{"formula": "YPd2Sn", "sg": "Fm-3m", "xc": "r²SCAN", "average Y vibrational frequency ωav [cm⁻¹]": 149, "average Pd vibrational frequency ωav [cm⁻¹]": 72, "average Sn vibrational frequency ωav [cm⁻¹]": 112}
{"formula": "orthorhombic FeCoP", "sg": "Pnma", "xc": "r²SCAN", "average Fe vibrational frequency ωav [cm⁻¹]": 201, "average Co vibrational frequency ωav [cm⁻¹]": 261, "average P vibrational frequency ωav [cm⁻¹]": 360}
{"formula": "monoclinic In2Se2S", "sg": "C2/m", "xc": "r2SCAN+rVV10", "average In vibrational frequency ωav [cm⁻¹]": 118, "average Se vibrational frequency ωav [cm⁻¹]": 145, "average S vibrational frequency ωav [cm⁻¹]": 208}
{"formula": "orthorhombic SrAlB3O7", "sg": "Cmme", "xc": "r²SCAN", "average Sr vibrational frequency ωav [cm⁻¹]": 149, "average Al vibrational frequency ωav [cm⁻¹]": 420, "average B vibrational frequency ωav [cm⁻¹]": 833, "average O vibrational frequency ωav [cm⁻¹]": 578}
{"formula": "triclinic ZnAuF5", "sg": "P-1", "xc": "r²SCAN", "average Zn vibrational frequency ωav [cm⁻¹]": 189, "average Au vibrational frequency ωav [cm⁻¹]": 146, "average F vibrational frequency ωav [cm⁻¹]": 305}
{"formula": "rhombohedral CdAl4As4S", "sg": "R3m", "xc": "r²SCAN", "average Cd vibrational frequency ωav [cm⁻¹]": 99, "average Al vibrational frequency ωav [cm⁻¹]": 303, "average As vibrational frequency ωav [cm⁻¹]": 176, "average S vibrational frequency ωav [cm⁻¹]": 256}
{"formula": "rhombohedral CsYbS2", "sg": "R-3m", "xc": "r2SCAN+rVV10", "average Cs vibrational frequency ωav [cm⁻¹]": 65, "average Yb vibrational frequency ωav [cm⁻¹]": 101, "average S vibrational frequency ωav [cm⁻¹]": 212}
{"formula": "orthorhombic Cs2CdBr4", "sg": "Pnma", "xc": "r2SCAN+rVV10", "average Cs vibrational frequency ωav [cm⁻¹]": 48, "average Cd vibrational frequency ωav [cm⁻¹]": 109, "average Br vibrational frequency ωav [cm⁻¹]": 82}
{"formula": "orthorhombic Pb2OClF", "sg": "Cmme", "xc": "r²SCAN", "average Pb vibrational frequency ωav [cm⁻¹]": 83, "average O vibrational frequency ωav [cm⁻¹]": 360, "average Cl vibrational frequency ωav [cm⁻¹]": 107, "average F vibrational frequency ωav [cm⁻¹]": 202}
{"formula": "monoclinic Cu2ZnSiTe2S2", "sg": "C2", "xc": "r²SCAN", "average Cu vibrational frequency ωav [cm⁻¹]": 119, "average Zn vibrational frequency ωav [cm⁻¹]": 134, "average Si vibrational frequency ωav [cm⁻¹]": 338, "average Te vibrational frequency ωav [cm⁻¹]": 123, "average S vibrational frequency ωav [cm⁻¹]": 267}
{"formula": "Al2TeSe4", "sg": "I4/m", "xc": "r2SCAN+rVV10", "average Al vibrational frequency ωav [cm⁻¹]": 303, "average Te vibrational frequency ωav [cm⁻¹]": 93, "average Se vibrational frequency ωav [cm⁻¹]": 145}
{"formula": "tetragonal CuZn2MnS4", "sg": "I-42m", "xc": "r²SCAN", "average Cu vibrational frequency ωav [cm⁻¹]": 132, "average Zn vibrational frequency ωav [cm⁻¹]": 145, "average Mn vibrational frequency ωav [cm⁻¹]": 179, "average S vibrational frequency ωav [cm⁻¹]": 260}
{"formula": "monoclinic LiRhS4", "sg": "P2_1/c", "xc": "r²SCAN", "average Li vibrational frequency ωav [cm⁻¹]": 347, "average Rh vibrational frequency ωav [cm⁻¹]": 188, "average S vibrational frequency ωav [cm⁻¹]": 284}
{"formula": "Sr2CeIrO6", "sg": "P21/c", "xc": "r²SCAN", "average Sr vibrational frequency ωav [cm⁻¹]": 120, "average Ce vibrational frequency ωav [cm⁻¹]": 173, "average Ir vibrational frequency ωav [cm⁻¹]": 191, "average O vibrational frequency ωav [cm⁻¹]": 369}
{"formula": "tetragonal In2TeS2", "sg": "I4_1md", "xc": "r2SCAN+rVV10", "average In vibrational frequency ωav [cm⁻¹]": 122, "average Te vibrational frequency ωav [cm⁻¹]": 87, "average S vibrational frequency ωav [cm⁻¹]": 251}
{"formula": "tetragonal Sr2Ca2Sb2O", "sg": "I4/mmm", "xc": "r2SCAN+rVV10", "average Sr vibrational frequency ωav [cm⁻¹]": 107, "average Ca vibrational frequency ωav [cm⁻¹]": 193, "average Sb vibrational frequency ωav [cm⁻¹]": 103, "average O vibrational frequency ωav [cm⁻¹]": 293}
{"formula": "monoclinic Ag2NiRhF8", "sg": "P2/m", "xc": "r2SCAN+U", "average Ag vibrational frequency ωav [cm⁻¹]": 109, "average Ni vibrational frequency ωav [cm⁻¹]": 225, "average Rh vibrational frequency ωav [cm⁻¹]": 253, "average F vibrational frequency ωav [cm⁻¹]": 286}
{"formula": "monoclinic Ti2VO5", "sg": "C2/c", "xc": "r2SCAN+U", "average Ti vibrational frequency ωav [cm⁻¹]": 300, "average V vibrational frequency ωav [cm⁻¹]": 258, "average O vibrational frequency ωav [cm⁻¹]": 436}
{"formula": "hexagonal La3AgSiS7", "sg": "P6_3", "xc": "r²SCAN", "average Ag vibrational frequency ωav [cm⁻¹]": 108, "average La vibrational frequency ωav [cm⁻¹]": 106, "average Si vibrational frequency ωav [cm⁻¹]": 391, "average S vibrational frequency ωav [cm⁻¹]": 235}
{"formula": "rhombohedral CsErS2", "sg": "R-3m", "xc": "r2SCAN+rVV10", "average Cs vibrational frequency ωav [cm⁻¹]": 67, "average Er vibrational frequency ωav [cm⁻¹]": 106, "average S vibrational frequency ωav [cm⁻¹]": 224}
{"formula": "Ba2CoReO6", "sg": "Fm-3m", "xc": "r2SCAN+U", "average Ba vibrational frequency ωav [cm⁻¹]": 108, "average Co vibrational frequency ωav [cm⁻¹]": 180, "average Re vibrational frequency ωav [cm⁻¹]": 197, "average O vibrational frequency ωav [cm⁻¹]": 376}
{"formula": "tetragonal Cu2InGaSe4", "sg": "I-42m", "xc": "r²SCAN", "phonon band centre [cm⁻¹]": 145, "θD (from mean phonon frequency) [K]": 278, "widest gap in the phonon density of states [cm⁻¹]": 13, "ZPVE [meV per atom]": 27.0, "mass-specific isochoric heat capacity at 298 K [kJ/(kg K)]": 0.303}
{"formula": "Na2Mo2O7", "sg": "Cmce", "xc": "r²SCAN", "average Na vibrational frequency ωav [cm⁻¹]": 173, "average Mo vibrational frequency ωav [cm⁻¹]": 282, "average O vibrational frequency ωav [cm⁻¹]": 439}
{"formula": "monoclinic Ba3Er2Cu2PtO10", "sg": "C2/m", "xc": "r²SCAN", "average Ba vibrational frequency ωav [cm⁻¹]": 106, "average Er vibrational frequency ωav [cm⁻¹]": 139, "average Cu vibrational frequency ωav [cm⁻¹]": 212, "average Pt vibrational frequency ωav [cm⁻¹]": 200, "average O vibrational frequency ωav [cm⁻¹]": 394}
{"formula": "monoclinic CsTiI3", "sg": "C2/c", "xc": "r2SCAN+U+rVV10", "average Cs vibrational frequency ωav [cm⁻¹]": 40, "average Ti vibrational frequency ωav [cm⁻¹]": 170, "average I vibrational frequency ωav [cm⁻¹]": 73}
{"formula": "monoclinic Ba2CaWO6", "sg": "C2/m", "xc": "r²SCAN", "average Ba vibrational frequency ωav [cm⁻¹]": 92, "average Ca vibrational frequency ωav [cm⁻¹]": 265, "average W vibrational frequency ωav [cm⁻¹]": 190, "average O vibrational frequency ωav [cm⁻¹]": 386}
{"formula": "rhombohedral Ga3O3(PO4)", "sg": "R3m", "xc": "r²SCAN", "average Ga vibrational frequency ωav [cm⁻¹]": 244, "average P vibrational frequency ωav [cm⁻¹]": 659, "average O vibrational frequency ωav [cm⁻¹]": 515}
{"formula": "NaNi(SO4)F", "sg": "C2/c", "xc": "r2SCAN+U", "average Na vibrational frequency ωav [cm⁻¹]": 168, "average Ni vibrational frequency ωav [cm⁻¹]": 221, "average S vibrational frequency ωav [cm⁻¹]": 685, "average O vibrational frequency ωav [cm⁻¹]": 515, "average F vibrational frequency ωav [cm⁻¹]": 338}
{"formula": "MgMn5Se6", "sg": "C2/m", "xc": "r²SCAN", "average Mg vibrational frequency ωav [cm⁻¹]": 200, "average Mn vibrational frequency ωav [cm⁻¹]": 124, "average Se vibrational frequency ωav [cm⁻¹]": 129}
{"formula": "hexagonal Cs3OBr", "sg": "P6_3/mmc", "xc": "r2SCAN+rVV10", "average Cs vibrational frequency ωav [cm⁻¹]": 63, "average O vibrational frequency ωav [cm⁻¹]": 238, "average Br vibrational frequency ωav [cm⁻¹]": 53}
{"formula": "monoclinic Zn(IO3)2", "sg": "P2_1", "xc": "r²SCAN", "average Zn vibrational frequency ωav [cm⁻¹]": 164, "average I vibrational frequency ωav [cm⁻¹]": 197, "average O vibrational frequency ωav [cm⁻¹]": 407}
{"formula": "monoclinic Ca2AlVO5", "sg": "Cm", "xc": "r2SCAN+U", "average Ca vibrational frequency ωav [cm⁻¹]": 211, "average Al vibrational frequency ωav [cm⁻¹]": 479, "average V vibrational frequency ωav [cm⁻¹]": 314, "average O vibrational frequency ωav [cm⁻¹]": 428}